Computed values

Formula & Case & Theory & Remark & Binding energy (positive if bound) relative to interstitial H 6.3 Å into the amorphous In$_3$GaZn$_2$O$_8$, Fermi level at the VBM of amorphous In$_3$GaZn$_2$O$_8$ [eV] & Hydrogen binding energy with respect to interstitial H 6.3 Å into amorphous In$_3$GaZn$_2$O$_8$ (positive = bound), Fermi level in the middle of the amorphous In$_3$GaZn$_2$O$_8$ band gap [eV] & E$_B$, positive when bound, relative to interstitial H 6.3 Å deep in amorphous In$_3$GaZn$_2$O$_8$, E$_F$ = E$_{CBM}$ of amorphous In$_3$GaZn$_2$O$_8$ [eV] \\
\hline
V_O–H complex near the a-HfO$_2$/a-In$_3$GaZn$_2$O$_8$ interface & 2.9 Å into the amorphous In3GaZn2O8 from interface 1 & HSE06 & one site in one model; includes a wider rearrangement of the stack; a lower structure may be missing; the passivant doesn't stay bonded at the defect; its depth differs with its charge; not checked against measurements & -0.18 & -0.18 & -0.18 \\